DFT results

Cd2Zn8Se7STe2 (C2)
functional: DFT-LDA
remark: doubtful: it includes the strain energy of another functional's geometry
CdZn$_4$Se$_4$Te–CdZn$_4$S$_4$Te mixing energy (Imm2 endmembers as reference): 1.692 meV per atom